First-principles data

r²SCAN gives the point defect Hf_Sc in ScPt2Ag in I4/mmm (1 in 8) an electronic DOS in a window of about ±0.4 eV centered on the Fermi energy of 0.329 states/eV per atom.